{"formula": "alpha-Sr3(PO4)2", "sg": "R-3m", "case": "(0001)-oriented surface", "xc": "G0W0@r2SCAN, with the vacuum from r2SCAN", "G0W0 electron affinity [eV]": -2.34, "G₀W₀ ionization energy (IE) of the lowest-energy facet [eV]": 6.45}
{"formula": "scheelite SrWO4", "sg": "I41/a", "case": "(001) surface", "xc": "band alignment in G0W0 (on r2SCAN's bands)", "G0W0 electron affinity [eV]": 1.80}
{"formula": "Li2SnTeO6", "sg": "P-31c", "case": "(0001) surface", "xc": "G0W0@r2SCAN, with the vacuum from r2SCAN", "G0W0 electron affinity [eV]": 3.02, "G₀W₀ ionization energy (IE) of the lowest-energy facet [eV]": 8.56}